First-principles data

In3Al2P2As3 (R3m) (-1% biaxial strain in the (0001) plane) was studied in B3LYP, where its volume equals 26 Å³ per atom.